Compound; Space group; System; Theory; Remark; Result
Au4TeSeS6; P1, No. 1; -; r²SCAN; -; median photon energy hν for optical transitions 3.728 eV
InWN3; Pmc21, No. 26; on the lattice of YWN3; HSE06+BSE; -; median photon energy hν for optical transitions 4.414 eV
VAsO5; P4/nmm, No. 129; on the lattice of VPO5; TASK; -; median photon energy hν for optical transitions 7.554 eV
InAl4N2P3; I-4m2; -; TASK; -; median photon energy hν for optical transitions 6.241 eV
MgPbHg6Se8; Pm, No. 6; -; GGA-PBEsol; -; median photon energy hν for optical transitions 3.160 eV
orthorhombic CsPbBr3; -; -1.6% uniaxial strain along [010]; GGA-PBEsol; -; "median photon energy hν for optical transitions 5.731 eV; elastic strain energy 0.587 meV atom⁻¹; uniaxial stress (tension positive) -0.305 GPa"
Sc2VAsO8; Amm2; +2.25% biaxial strain in the (001) plane; rSCAN; -; median photon energy hν for optical transitions 7.625 eV
GeS; Pmma, No. 51; -; mBEEF; doubtful; median photon energy hν for optical transitions 4.997 eV
MoO3-II; -; +3% shear strain between [100] and [010]; EV93; -; median photon energy hν for optical transitions 5.410 eV
BaMgNH; P63mc; -; HSE06+BSE; -; median photon energy hν for optical transitions 4.714 eV
CaNiF6; R-3, No. 148; +3.6% biaxial strain in the (11-20) plane, other dimensions held; r²SCAN; -; "median photon energy hν for optical transitions 5.185 eV; elastic strain energy 5.372 meV atom⁻¹; average in-plane stress (tensile positive) 2.474 GPa"
AuS2Cl; C2221, No. 20; +1% uniaxial strain along [100]; rev-vdW-DF2; -; "median photon energy hν for optical transitions 2.165 eV; elastic strain energy 0.692 meV atom⁻¹; uniaxial stress (tension positive) 0.976 GPa"
ScTiNO2; Imma, No. 74; -; TASK; -; median photon energy hν for optical transitions 4.935 eV
MoS2; P-6m2; -; r2SCAN+D3(BJ); -; median photon energy hν for optical transitions 4.187 eV
TaReTe4; Pmma, No. 51; -; rev-vdW-DF2; -; "median photon energy hν for optical transitions 2.927 eV; energy relative to the Pmmn ordering 3.391 meV atom⁻¹"
Sr2SnBr8; C2/m; -; r²SCAN; -; median photon energy hν for optical transitions 7.494 eV